Computed values

| Crystal | Symmetry | Case | Method | Result | experimental value |
|---|---|---|---|---|---|
| ordered In₀.₂₅Sc₀.₇₅N | Pmm2 | - | hybrid DFT (HSE06) | calculated Eg^dir 2.480 eV | - |
| BaTiO₂ | R3m | - | SevenNet-0 (machine-learned potential) | elastic stiffness coefficient c44 21.11 GPa; Hill-averaged Poisson ratio 0.393; longitudinal wave speed cL in a polycrystal 4.275 km/s; transverse elastic wave velocity in the polycrystal 1.794 km/s; θD from elastic constants 228.2 K | - |
| Ga₆As | R-3m | - | BLYP | N(E) within ~0.4 eV of EF 0.389 states/eV per atom | - |
| CoAgCu₂ | Pmm2 | +0.8% strain applied along the [001] axis | AM05 | mean atomic volume 12.6 Å³/atom | - |
| ZnSiP2 | R3m | - | PET-OMat-S (machine-learned potential) | mean atomic volume 19.6 Å³/atom | - |
| B3 aluminum arsenide | - | - | GW (G0W0@PBE) | calculated Eg^dir 2.732 eV | smallest direct gap 3.03 eV (zinc blende, 300 K) |
| Ba₂ZrTaO₆ | P4/mmm | +1% strain applied along the [100] axis | RPBE | N(E) within ~0.2 eV of EF 0.201 states/eV per atom | - |
| TiVO₄ | Cmmm | - | MACE-MPA-0 (machine-learned potential) | mean atomic volume 10.6 Å³/atom | - |
| HfTi₂Si₂ | I4/mmm | (110) biaxial strain, ε = -1.2% | PET-OMat-S (machine-learned potential) | energy difference ΔE with respect to the unstrained lattice 3.982 meV/atom; mean biaxial stress (tension positive) -3.287 GPa | - |
| ZrNbTi₂Si₄ | Pmm2 | P = 5 GPa | DFT (PBEsol) | unit-cell parameter a 3.606 Å; b-axis lattice constant 7.558 Å; length of lattice vector c 4.353 Å; mass density 5.491 g/cm^3; mean nearest-neighbor separation 2.596 Å; shortest Nb–neighbor distance in the first coordination shell 2.580 Å | - |
| ordered WS₁.₅Se₀.₅ | Pmm2 | +1% strain applied along the [001] axis | HSE06@PBE | calculated Eg^dir 1.737 eV | - |
| ordered ScAl₀.₅Ga₀.₅O₃ | R3 | - | DFT (PBEsol) | calculated energy band gap 4.43 eV | - |